DFT results

We ran r²SCAN+rVV10 on the reaction Ge-Ge + H2 → Ge-H + H-Ge of one molecule with one Ge-Ge bond in vitreous GeSe (at one 2.7 Å bond picked for a low transition state, with the attacked Ge bonded to 3 Se and 1 Ge, and the leaving Ge to 2 Se and 2 Ge at angles of 101°, 113° and 127° to the bond, at the transition state) (remark: a learned potential made the glass; other bonds change too) and found that its net Bader charge of the germanium atom under attack is 0.70 e, its Bader effective charge of the departing Ge atom is 0.63 e, its Bader charge of the molecule-derived attacking H is -0.06 e and its QTAIM charge of the transferred H atom is 0.00 e.